DFT results

Formula & Space group & System & Theory & Remark & Highest Γ-point phonon frequency [cm-1] \\
\hline
Hg5S2Se3 & R3m & on the lattice of Cd5S2Se3 & GGA-PBEsol & without LO-TO splitting & 277 \\